Calculated properties

PBEsol+DMFT at 600 K run on tetragonal Rh3V2O10 (space group P42/mnm, No. 136), double counting: following, bands: pbesol, kelvin: 600 (remark: with its metals' d counts shifted unequally) finished: quasi-particle weight from dynamical mean-field theory = 0.82